First-principles data

We ran HSE on the calcium titanium nitride CaTiN2 (I-42d) and found that its calculated E_gap is 3.81 eV.
We ran DD-r2SCANH with spin-orbit coupling on the lead titanium tin oxide PbTi2SnO6 (R3m) and found that its calculated E_gap is 2.95 eV.
We ran DD-r2SCANH with spin-orbit coupling on the yttrium zirconium oxide Y2Zr2O7 (Ama2) and found that its calculated E_gap is 6.11 eV.
When the lithium beryllium silicide Li2BeSi5 (P212121) is calculated with HSE, the calculated E_gap is 0.48 eV.
When SrPbLa2Ni2Ru2O12 (P1) is calculated with HSE, the calculated E_gap is 1.95 eV.
We ran r2SCANh on the magnesium titanium oxide Mg2Ti3O8 (C2/m) and found that its calculated E_gap is 3.85 eV.
We ran r²SCAN on β-PbF2 and found that its calculated E_gap is 4.94 eV. Experiment gives it a band gap of 5.0 eV (CaF2 type, approximate).
We ran r²SCAN on the sodium iron nickel arsenide Na4Fe3NiAs4 (P-42m) and found that its calculated E_gap is 0.26 eV.